surface step CH3C(O)O* + O* → CH2C(O)O* + OH* on the (211) face of iridium
functional: harmonic transition-state theory on rev-vdW-DF2
remark: this method missed its lab check on barriers
common logarithm of the rate constant of the forward reaction in s⁻¹ per site, at 200 °C and unit coverages: -9.4
common logarithm of the rate constant of the forward reaction in s⁻¹ per site, at 300 °C and unit coverages: -5.7
common logarithm of the rate constant of the forward reaction in s⁻¹ per site, at 400 °C and unit coverages: -3.2
log10 of the reverse rate constant in s⁻¹ at 300 °C, per site at unit coverages: 0.5

the reaction cyclo[C(C(CH3)2)CHCHC(CH3)CHCH]* → cyclo[C(C(CH2)(CH3))CHCHC(CH3)CHCH]* + H* on Ru(10-11)
functional: harmonic transition-state theory on r2SCAN+rVV10//rev-vdW-DF2
remark: the same calculation in rev-vdW-DF2 missed its lab check on barriers
log10 of the forward rate coefficient in s⁻¹ at 200 °C: 11.8
log10 of the forward rate coefficient in s⁻¹ at 300 °C: 12.0
log10 of the forward rate coefficient in s⁻¹ at 400 °C: 12.1
log10 of the reverse rate constant in s⁻¹ at 300 °C, per site at unit coverages: 4.6

formation of cyclo[CH(SiI)CHCHCHCH]* and I* from cyclo[CH(SiI2)CHCHCHCH]* on the NiSi(111) facet with Ni/Si termination
functional: harmonic transition-state theory on r2SCAN+rVV10//rev-vdW-DF2
remark: the same calculation in rev-vdW-DF2 missed its lab check on barriers
log10 of the forward rate coefficient in s⁻¹ at 200 °C: 12.2
log10 of the forward rate coefficient in s⁻¹ at 300 °C: 12.5
log10 of the forward rate coefficient in s⁻¹ at 400 °C: 12.7
log10 of the reverse rate constant in s⁻¹ at 300 °C, per site at unit coverages: 8.2

acac_ad + NH3_ad → Hacac_ad + NH2_ad on the (0001) surface of Co, Hacac: acetylacetone (enol), acac: acetylacetonate
functional: harmonic transition-state theory on optB88-vdW//rev-vdW-DF2
remark: the same calculation in rev-vdW-DF2 missed its lab check on barriers
common logarithm of the rate constant of the forward reaction in s⁻¹ per site, at 200 °C and unit coverages: 2.6
common logarithm of the rate constant of the forward reaction in s⁻¹ per site, at 300 °C and unit coverages: 4.3
common logarithm of the rate constant of the forward reaction in s⁻¹ per site, at 400 °C and unit coverages: 5.5
log10 of the reverse rate constant in s⁻¹ at 300 °C, per site at unit coverages: 10.1